Pb4AsSbBr2 in P2/m by PET-OMat-S (machine-learned potential) (remark: without LO-TO splitting) => top optical phonon 134 cm⁻¹
Rh5Os4 in I4/mmm by PBEsol (remark: without LO-TO splitting) => top optical phonon 237 cm⁻¹